r2SCAN gives AuSb8 in P-3m1 a mean absorption of a small sphere in water from 700 to 1350 nm of 1.6 μm² per μm³ and a mean absorption of a small sphere in water from 400 to 700 nm of 6.0 μm² per μm³.
r2SCAN predicts that AlCaSi3 in P3m1 has a density of 2.45 g/cm³, an energy above competing phases of 134 meV/atom, a cohesive energy of 4.11 eV/atom and a states at Fermi level of 0.22 per eV per atom.
r2SCAN predicts that BaCu2Al in R-3m has a width of the hyperbolic range of photon energy of 0.00 eV, a chroma C* of 24, a lightness L* of 83, a redness a* of -4, a yellowness b* of 23 and a least plasma energy over polarisations of 2.40 eV.
r2SCAN predicts that Tl2Pd3Se2 in R-3m has a phonon-limited resistivity at 300 K of 79.2 μΩ cm.
the Bethe-Salpeter equation (on r2SCAN's bands) predicts that MgAs2O4 in P42/mbc has a binding energy of the lowest singlet exciton by the Bethe-Salpeter equation of 0.672 eV, a height of the first bright exciton above the lowest singlet of 0.000 meV, a separation of the lowest singlet from the first that isn't dark of 0.000 meV and a height of the lowest singlet exciton above the lowest triplet of 602.4 meV.
r2SCAN gives PbPtLa in P-62m a volume of 25.1 Å³/atom.
PBE predicts that Al2ZnPt2Si in P-4m2 has a density of 8.69 g/cm³, an energy above competing phases of 27 meV/atom, a cohesive energy of 4.62 eV/atom and a states at Fermi level of 0.39 per eV per atom.
r2SCAN+rVV10 predicts that BiRb2Cl3F2 in P21/m has a calculated band gap of 4.45 eV.
r2SCAN, for the best-conducting or the mean polarisation gives HfSb in Cmcm an energy of the lowest plasmon for the best-conducting or the mean polarisation of 17.80 eV.
r2SCAN+rVV10 gives NaAlI4 in P212121 a formation energy of -1.00 eV/atom.
DD-r2SCANH with spin-orbit coupling predicts that YSeBr in Pmmn has an excess of the least direct gap over the band gap by DD-r2SCANH of 0.00 eV.
r2SCAN+rVV10 predicts that In4Mg3Li4Cl14 in Cmmm has a density of 3.03 g/cm³, an energy above competing phases of 40 meV/atom and a cohesive energy of 3.40 eV/atom.
r2SCAN predicts that ScAuS2 in R-3m has a net magnetic moment of 0.00 μB/atom.
r2SCAN, of the electrons alone, at long wavelengths gives Na3YB2O6 in P21/c a refractive index of 1.651 and a birefringence of 0.091.
PBEsol, at 300 K with vibrations gives Tc2Ti3Si3C in P63/mcm a volume at 300 K with vibrations by PBEsol of 13.02 Å³ per atom.
r2SCAN predicts that cubic KBH4 in F-43m has a largest coupling of a longitudinal thickness vibration of 0.2 %, a largest longitudinal piezoelectric strain coefficient of 2.8 pC/N, a largest longitudinal piezoelectric stress coefficient of 0.05 C/m², a largest transverse coefficient e31,f of a clamped film of 0.05 C/m², a largest longitudinal piezoelectric voltage coefficient of 68.0 mV m/N and a largest harvesting figure e31,f²/ε of 0.1 GPa.
a calculation of masses (PBEsol's bands fitted to HSE06's, with spin-orbit coupling) predicts that BaLi2P2 in I4/mmm has a mean hole mass in HSE06 of 0.55 mₑ, a complexity factor of the holes in HSE06 of 6.1, a density-of-states mass of the holes in HSE06 of 1.86 mₑ, a hole mass in HSE06, in the lightest direction of 0.34 mₑ, a hole mass in HSE06, in the heaviest direction of 0.82 mₑ and a least vertical distance from the holes' band to the next, near its edge, in HSE06 of 0.03 eV.
r2SCAN predicts that Ga2Ra3N4 in Pnna has an electronic permittivity of 6.61, a lowest optical vibration at Γ of 22 cm⁻¹ and a highest vibration at Γ, with the longitudinal shift of 598 cm⁻¹.
PBEsol gives AlB2-type ScB2 a logarithmic mean energy of the phonons that couple of 54.5 meV and a product of λ and the phonons' mean square energy of 1128 meV².
HSE06 gives TiO(SO4) in P21/c a calculated band gap of 4.84 eV.
the learned potential PET-MAD, at its own relaxed structure and not DFT's gives Zr2ZnN in P63/mmc a volume in a learned potential, at its own relaxed structure of 16.07 Å³ per atom, a formation energy in a learned potential, at its own relaxed structures of -1.081 eV per atom and an energy above rivals in a learned potential, at its own relaxed structures of 124 meV per atom.
PBEsol gives CuSeS in P213 a volume of 16.9 Å³/atom.
an optimally tuned hybrid with spin-orbit coupling predicts that AgRhC2O6 in R-3 has a calculated band gap of 5.26 eV.
PBEsol predicts that Os2VGa in Fm-3m has a phonon-limited resistivity at 300 K along the best direction of 25.41 μΩ cm, a ratio of the highest to the lowest resistivity by direction of 1.00, a phonon-limited resistivity at 77 K by Ziman's formula of 3.86 μΩ cm, a rise of the phonon-limited resistivity with temperature at 300 K of 0.36 % per K, a Drude lifetime of the electrons at 300 K of 16.9 fs and a plasma energy in PBEsol of 3.38 eV.
strained cells' stresses (r2SCAN+D4) gives Bi2S3 in P63mc (temperature: 300, bands: hse06, carriers: electrons, doping: 19) a longitudinal modulus, as AMSET was given it of 59 GPa.
r2SCAN predicts that Ga4SrAs4 in P-3m1 has a formation energy of -0.60 eV/atom.
r2SCAN predicts that Ag2BaGe2 in I4/mmm has a density of 7.20 g/cm³, an energy above competing phases of 17 meV/atom, a cohesive energy of 3.47 eV/atom and a states at Fermi level of 0.35 per eV per atom.
r2SCAN predicts that ZrCs2SeCl4 in P4mm has an electronic permittivity of 3.27, a lowest optical vibration of 36 cm⁻¹, a highest vibration at Γ, with the longitudinal shift of 307 cm⁻¹, a largest principal refractive index of 2.11 and a largest principal Born charge of Zr of 9.25 e.
PBEsol with the coupling to phonons predicts that AgTcZr2 in P4/mmm has a Sommerfeld coefficient γ of 13.86 mJ/(mol K²).
r2SCAN+rVV10 gives CuTiSb in Cmcm a formation energy of -0.22 eV/atom.
r2SCAN with independent particles and G0W0's gap, at long wavelengths gives SnHg3F6 in P21/c (gap: G0W0, wavelength: 589, thickness: 500) a long-wave refractive index by independent particles of 1.82 and a long-wave birefringence by independent particles of 0.439.
HSE06 predicts that Zn4AsTe2Br in I-4 has a calculated band gap of 2.23 eV.